Calculations on PbLi₂Cl₄ (C2/m, No. 12) with rev-vdW-DF2 yield a formation energy of -1.7 eV per atom.